DFT results

| Crystal | Case | Functional | Remark | Result |
|---|---|---|---|---|
| Cu_Al at the RuAl(110)//Ti(0001) CSL interface | solute replaces Al, solute–interface distance 1.3 Å, concentration 1 atom per 1.26 nm², surface meshes matched 10:18, azimuthal rotation 5.3°, epitaxial strains in Ti of -2.2% and -4.2% | r2SCAN | not checked against measurements; an idealized interface, with no sites tried inside the Ti; a lower structure may exist; a lower, rearranged form isn't counted | bulk-to-segregation-site energy difference for the solute, substitutional in bulk RuAl as reference (negative = exothermic segregation) -0.54 eV |
| Mo-for-Ru substitution at the CSL interface of RuAl(110) and 3C-SiC(111) (Si-terminated) | interfacial solute density of one atom per 1.64 nm², 13:20 surface cells in coincidence at 16.1°, SiC side strained by 0.8% and -1.3% | PBEsol | not checked against measurements; an idealized interface, with no sites tried inside the SiC | segregation energy at the most stable site, relative to a substitutional site in bulk RuAl (negative = favorable segregation) -0.64 eV |
| substitutional Co at the Al site of the Σ5 (210)[001] symmetric tilt grain boundary in CsCl-type RuAl | segregation site: most open Al, boundary area per solute atom = 1.19 nm² | r2SCAN | not checked against measurements | bulk-to-segregation-site energy difference for the solute, substitutional in bulk RuAl as reference (negative = exothermic segregation) -0.08 eV |